Simulation summary

monoclinic NbVS₄ (space group #12) / r²SCAN+D3(BJ) / mean interatomic distance between niobium and its 6 nearest neighbouring atoms 2.451 Å / mean interatomic distance between vanadium and its 6 nearest neighbouring atoms 2.392 Å
monoclinic Hf₆ZrNbN₈ (space group #5) / r2SCAN meta-GGA / mean interatomic distance between niobium and its 6 nearest neighbouring atoms 2.318 Å / mean interatomic distance between zirconium and its 6 nearest neighbouring atoms 2.300 Å
triclinic Hf₄TaNbSe₆Te₆ (space group #1) / r²SCAN+D3(BJ) / mean interatomic distance between niobium and its 6 nearest neighbouring atoms 2.726 Å
orthorhombic Mo₂NbVSe₈ (space group #25) / r²SCAN+D3(BJ) / mean interatomic distance between niobium and its 6 nearest neighbouring atoms 2.573 Å
monoclinic TaNbAsP (space group #8) / r2SCAN meta-GGA / mean interatomic distance between niobium and its 6 nearest neighbouring atoms 2.584 Å / mean interatomic distance between tantalum and its 6 nearest neighbouring atoms 2.578 Å